DFT results

isotropic Eliashberg theory in r2SCAN run on Sc₅S₂ (space group C2/c) finished: isotropic Eliashberg T_c (r2SCAN, SOC-corrected where applicable) = 1.6 K